DFT results

Within DFT (PBEsol), randomly distributed Nb_Ir substitutional defects in Ir in Fm$\bar{3}$m, cubic (5.8 defects per 100 lattice sites) is found to have a typical Nb–Nb nearest-neighbor distance of 3.50 angstrom, a typical shortest Nb–Ir distance for each Nb atom of 2.68 angstrom and a typical Ir–Ir nearest-neighbor distance of 2.69 angstrom.